reconstructed bare monoclinic HfO2(001) with 0.9 nm⁻² of O sites then each taken by 2 Br, recoil ejection of Br from the surface, kick along the outward normal to the Br atom, which has 1 Br-Hf bond to the surface and is outermost, 1.06 nm² cell at 0 K
functional: DFT-r2SCAN
length of its Br-Hf bond to the surface (before the kick): 2.53 Å
Bader charge of the kicked Br (before the kick): -0.62 e
mean Bader charge of the Hf bonded to it (before the kick): 2.47 e